InGaAl₆As₈ (P1) by DFT-PBE (remark: doubtful: it includes the strain energy of another functional's geometry) → E_mix (ref. GaAl₃As₄ and InAl₃As₄, both Cc) 1.377 meV per atom